Calculated properties

Mg4HgS5 (R3m)
functional: r2SCAN
mass that the first step gives off as S: 7.0 %

cubic cesium calcium bromide
functional: r2SCAN+rVV10
bulk modulus: 24 GPa